First-principles data

Within DFT-HSE06, triclinic BaGa$_2$ZrO$_6$ [No. 2] is found to have a computed electronic band gap of 5.5 eV.

hexagonal W$_2$RuN [No. 194] was studied in DFT-r2SCAN, where its B$_0$ equals 352 GPa.

Tl4Ca8FeTiNb10O39 [P1] was studied in r2SCAN+U, where its E$_{form}$ equals -2.9 eV per atom.

Within DFT-r2SCAN, the L12 titanium trialuminide (221) surface [No. 221] is found to have an E$_{vac}$ − E$_F$ of 4.2 eV.

Interstitial H in WBSe3 [R3m] was studied in r2SCAN+rVV10, against HSE06's band edges, where its depth of the donor charge transition level from the CBM equals 0.52 eV, its acceptor level above the VBM equals 1.61 eV, its min(E$_T$ − E$_V$, E$_C$ − E$_T$) for the deepest defect level equals 0.52 eV and its formation energy of H_i⁺ at the VBM equals 0.87 eV.

Within DFT-r2SCAN, monoclinic CaSc$_4$Al$_6$O$_{16}$ [No. 12] is found to have a shear elastic modulus of 79 GPa and a Young's modulus of elasticity of 203 GPa.

tetragonal ordered SiTe$_{1.5}$Se$_{0.5}$ [No. 82] was studied in DFT-r2SCAN, where its shear elastic modulus equals 2 GPa and its Young's modulus of elasticity equals 5 GPa.

Ni3Cu2Al5 [R-3m] (slab: large) was studied in DFT-r2SCAN, where its r²SCAN adsorption energy of H equals -0.34 eV, its CH$_3$ adsorption energy (r2SCAN) equals 0.90 eV and its E$_{ads}$(H) − E$_{ads}$(CH$_3$) (r²SCAN) equals -1.25 eV.